Computed values

- GeTa2Te4 in C2/c, No. 15: r²SCAN net magnetic moment μ 0.00 μB per atom
- InIr3S6 in Pc, No. 7: r²SCAN ρ_calc 8.60 g/cc, signed distance to the hull of all other phases (positive above) 62 meV per atom, atomisation energy per atom 4.66 eV atom⁻¹
- K3WN3 in C2/m: HSE06 calculated lowest direct bandgap 2.24 eV
- Na3AlZrBr10 in R3m, No. 160: r²SCAN E_form -1.60 eV atom⁻¹
- CsPbBiBr6 in P-1, No. 2: r2SCAN+rVV10 mean atomic volume 35.7 Å³/atom
- HgSeS2 in P-421m, No. 113: r2SCAN+rVV10 mean atomic volume 29.4 Å³/atom
- Bi2O2(SO4) in C2/c, No. 15: LDA ρ_calc 8.04 g/cc
- NaAl(CO3)2 in R-3, No. 148: HSE06 calculated band gap 6.90 eV
- KMg2AlSe4 in I-42m: r2SCAN+rVV10 mean atomic volume 26.1 Å³/atom
- OsB in P-6m2, No. 187: r²SCAN mean atomic volume 10.3 Å³/atom
- Rb2MnAs2 in Ibam, No. 72: r²SCAN (remark: the magnetic order is undecided) net magnetic moment μ 0.60 μB per atom
- SrMn3O4 in P21/m, No. 11: r2SCAN+U ρ_calc 4.32 g/cc, signed distance to the hull of all other phases (positive above) 60 meV per atom
- chalcopyrite-type LiPN2: derived from r2SCAN and from AFQMC on cohesion (with the RPA's size correction) volume-normalised AFQMC cohesive energy 0.500 eV/Å³
- Ta2O3 in R-3, No. 148: r²SCAN E_form -2.60 eV atom⁻¹
- Li2CoTiO4 in C2: r2SCAN+U net magnetic moment μ 0.00 μB per atom
- Li3FeF6 in R-3, No. 148: r2SCAN+U net magnetic moment μ 0.00 μB per atom
- TlAuS in Cmcm, No. 63: vdW-DF3-opt2 E_form -0.23 eV atom⁻¹
- cotunnite-type PbBr2: r²SCAN electronic dielectric permittivity εel (r2SCAN meta-GGA) 5.56
- Ba2TeF2 in I4/mmm, No. 139: r2SCANh net magnetic moment μ 0.00 μB per atom
- Ba2ZnP2 in Ibam: HSE06 calculated lowest direct bandgap 1.39 eV
- W2Mo2N3 in R3m, No. 160: PBEsol, from the elastic constants vL (polycrystal) 6.93 km s⁻¹, vt (polycrystal) 3.85 km s⁻¹, ΘD (elastic) 577 K
- Li2CoFe3O8 in P-1: r2SCAN+U site magnetic moment (max.) 3.98 μB, saturation magnetisation μ_0M_s 0.42 T, E(lowest non-FM order) − E(FM) -76 meV per magnetic atom
- Cs2CuO2 in Ibam, No. 72: r2SCAN+rVV10 calculated band gap 0.83 eV
- MgMnCl6 in R-3, No. 148: PBE mean atomic volume 22.4 Å³/atom